First-principles data

r²SCAN gives SnSiO4 (space group P21/c) (ε_biax = +2.4% in the (001) plane) a maximum distance from O to its first-shell neighbors of 2.094 Å and a lattice strain Δd/d0 of the (001) planes of -1.404 %.

GGA-PBE predicts that Zn2As2O7 (space group C2/m) (+1.5% biaxial strain in the (100) plane) has a maximum distance from O to its first-shell neighbors of 1.747 Å and a lattice strain Δd/d0 of the (100) planes of -1.652 %.

GGA-PBEsol gives niobium tantalum oxide (Nb3TaO8) (space group C222) a maximum distance from O to its first-shell neighbors of 2.197 Å.

GGA-PBEsol predicts that CdZnGeO4 (space group Imma) (ε_biax = +1.5% in the (010) plane) has a maximum distance from O to its first-shell neighbors of 2.235 Å and a lattice strain Δd/d0 of the (010) planes of -1.577 %.

GGA-PBE gives zirconium titanium oxide (ZrTi3O8) (space group Cm) (ε_biax = -1% in the (100) plane) a maximum distance from O to its first-shell neighbors of 2.204 Å and a lattice strain Δd/d0 of the (100) planes of 1.002 %.

GGA-PBE predicts that beta-TaNO (ε_biax = -4.5% in the (001) plane) has a maximum distance from O to its first-shell neighbors of 2.223 Å and a lattice strain Δd/d0 of the (001) planes of 3.910 %.

GGA-PBEsol predicts that Hf2ZrSiO8 (space group I-4m2) (ε_biax = -0.75% in the (001) plane) (remark: doubtful) has a maximum distance from O to its first-shell neighbors of 2.041 Å.

GGA-PBEsol predicts that HfZrTi2O8 (space group Pm) (+1.5% uniaxial strain along [010]) has a maximum distance from O to its first-shell neighbors of 2.298 Å and an average transverse strain of -0.320 %.

GGA-PBE gives sodium manganese oxide (NaMnO2) (space group P-1) (+1% axial strain in the [001] direction) a maximum distance from O to its first-shell neighbors of 1.926 Å and an average transverse strain of -0.216 %.

GGA-PBEsol gives Ba2LaTaO6 (space group C2/m) (-1% biaxial strain in the (001) plane) a maximum distance from O to its first-shell neighbors of 2.004 Å and a lattice strain Δd/d0 of the (001) planes of 1.029 %.

GGA-PBEsol gives BaTiO3 (space group Amm2) (+2.4% biaxial strain in the (001) plane) a maximum distance from O to its first-shell neighbors of 2.035 Å and a lattice strain Δd/d0 of the (001) planes of -1.054 %.

GGA-PBEsol gives TaNbO5 (space group Pm) (-1% biaxial strain in the (001) plane) a maximum distance from O to its first-shell neighbors of 2.167 Å and a lattice strain Δd/d0 of the (001) planes of 0.676 %.

GGA-PBEsol gives Zr4O7Te (space group Pmm2) (+1.2% uniaxial strain along [010]) a maximum distance from O to its first-shell neighbors of 2.241 Å and an average transverse strain of -0.202 %.

r²SCAN predicts that lead hafnium oxide (PbHfO3) (space group Amm2) (ε_biax = -1.2% in the (100) plane) has a maximum distance from O to its first-shell neighbors of 2.119 Å and a lattice strain Δd/d0 of the (100) planes of 0.737 %.

DFT-LDA predicts that SrTiO2Se (space group Pmm2) (at 2.5 GPa) has a maximum distance from O to its first-shell neighbors of 1.913 Å and a ΔV/V0 of -3.552 %.

GGA-PBEsol gives SnSi2O6 (space group C2) (ε_biax = +1.2% in the (100) plane) a maximum distance from O to its first-shell neighbors of 1.637 Å and a lattice strain Δd/d0 of the (100) planes of -0.910 %.

GGA-PBE gives GeSi2O6 (space group C2) (+0.5% biaxial strain in the (010) plane) (remark: doubtful) a maximum distance from O to its first-shell neighbors of 1.770 Å.

GGA-PBEsol predicts that Na2CaSnO4 (space group C2/m) (+1.6% biaxial strain in the (010) plane) has a maximum distance from O to its first-shell neighbors of 2.721 Å and a lattice strain Δd/d0 of the (010) planes of -0.594 %.

GGA-PBE predicts that cadmium zinc oxide (CdZn2O3) (space group Cmc21) has a maximum distance from O to its first-shell neighbors of 2.243 Å.

r²SCAN predicts that niobium tungsten oxide (Nb3WO8) (space group C2/m) (ε_biax = -1.5% in the (001) plane) has a maximum distance from O to its first-shell neighbors of 2.088 Å and a lattice strain Δd/d0 of the (001) planes of 1.732 %.

GGA-PBE gives lithium hafnium tungsten oxide (Li2HfWO6) (space group C2) (+0.8% axial strain in the [001] direction) a maximum distance from O to its first-shell neighbors of 2.157 Å and an average transverse strain of 0.029 %.

GGA-PBEsol predicts that magnesium lead oxide (MgPbO2) (space group Amm2) (ε_biax = -0.5% in the (010) plane) has a maximum distance from O to its first-shell neighbors of 2.188 Å and a lattice strain Δd/d0 of the (010) planes of 0.102 %.

GGA-PBE gives magnesium zinc oxide (MgZnO2) (space group Cmmm) (ε_biax = -0.8% in the (001) plane) a maximum distance from O to its first-shell neighbors of 2.029 Å and a lattice strain Δd/d0 of the (001) planes of 0.752 %.

GGA-PBE predicts that hafnium zirconium oxide (Hf3ZrO8) (space group Amm2) (ε_biax = -0.75% in the (001) plane) has a maximum distance from O to its first-shell neighbors of 2.072 Å and a lattice strain Δd/d0 of the (001) planes of 0.327 %.

GGA-PBEsol predicts that Ag2NiGeO4 (space group Pmm2) (ε_biax = -1% in the (001) plane) has a maximum distance from O to its first-shell neighbors of 2.000 Å and a lattice strain Δd/d0 of the (001) planes of 1.386 %.

GGA-PBE predicts that lithium niobium oxide (LiNbO3) (space group C2/m) (ε_biax = +1% in the (001) plane) has a maximum distance from O to its first-shell neighbors of 2.106 Å and a lattice strain Δd/d0 of the (001) planes of 0.715 %.

DFT-LDA predicts that calcium tin cadmium oxide (CaSn2CdO4) (space group Pm) (at 3 GPa) has a maximum distance from O to its first-shell neighbors of 2.797 Å and a ΔV/V0 of -4.926 %.

DFT-LDA predicts that magnesium zinc oxide (MgZn2O3) (space group Cm) (ε_biax = +1.6% in the (001) plane) has a maximum distance from O to its first-shell neighbors of 1.977 Å and a lattice strain Δd/d0 of the (001) planes of -1.909 %.

r²SCAN predicts that Al4HfTiO10 (space group Amm2) (+2.4% biaxial strain in the (001) plane) has a maximum distance from O to its first-shell neighbors of 2.271 Å.

GGA-PBE predicts that aluminum tantalum oxide (AlTaO4) (space group C2/m) (ε_biax = +1.5% in the (001) plane) has a maximum distance from O to its first-shell neighbors of 2.175 Å and a lattice strain Δd/d0 of the (001) planes of -0.846 %.